First-principles data

1. Co3Zn(110) surface (P4/mmm), slab thickness = 7.1 Å: HSE06 hybrid DFT (remark: doubtful: it includes the strain energy of another functional's geometry) surface energy 1.44 J/m2
2. CaIn3Bi2 (C2/c), (001) surface, 13.2 Å film: HSE06 hybrid DFT density of states within about 0.2 eV of the Fermi level 0.269 states/eV per atom